Calculated properties

Task: estimate the BEEF-vdW result for a neutral H interstitial in FeNi2 [P-62m] (27-atom cell, Fe-rich) (remark: doubtful: it includes the strain energy of another functional's geometry).
Answer: defect formation enthalpy ΔHf 0.40 eV

Q: What does TPSS give for the neutral sulfur self-interstitial (S_i) in 2H-chromium disulfide (24-atom cell, Cr-rich growth conditions) (remark: doubtful: it includes the strain energy of another functional's geometry)?
A: The defect formation enthalpy ΔHf is 2.97 eV.

Q: What does PBEsol give for a neutral aluminum-site vacancy (VAl) (site 4 of 4) in In2Al4AsSb5 [P1, #1] (relative to the pure elements, supercell of 24 atoms) (remark: doubtful)?
A: The defect formation enthalpy ΔHf is 2.02 eV.

Task: estimate the optB88-vdW result for the neutral sulfur self-interstitial (S_i) in ordered Hg0.75Zn0.25S [P-43m, #215] (relative to the pure elements, supercell of 32 atoms) (remark: doubtful: it includes the strain energy of another functional's geometry).
Answer: defect formation enthalpy ΔHf 1.39 eV

Q: What does r2SCAN give for neutral antisite tin on the iridium sublattice (SnIr) (4-fold site) in BaIr2GaSn [P4/nmm, #129] (relative to the pure elements, supercell of 30 atoms)?
A: The defect formation enthalpy ΔHf is 1.20 eV.

Q: What does PBEsol give for neutral antisite indium on the rhodium sublattice (InRh) in RhPd2In4 [I4/mmm, #139] (relative to the pure elements, supercell of 28 atoms)?
A: The defect formation enthalpy ΔHf is 2.00 eV.

Q: What does HSE06 give for a neutral carbon-site vacancy (VC) in Ta4AuSiC2 [P-6m2, #187] (relative to the pure elements, supercell of 32 atoms) (remark: doubtful: it includes the strain energy of another functional's geometry)?
A: The defect formation enthalpy ΔHf is 2.74 eV.

Q: What does PET-MAD-S 1.6 (machine-learned potential) give for a neutral silver-site vacancy (VAg) (3-fold site) in Ag5Pb2O6 [P-31m, #162] (relative to the pure elements, supercell of 26 atoms)?
A: The defect formation enthalpy ΔHf is 0.52 eV.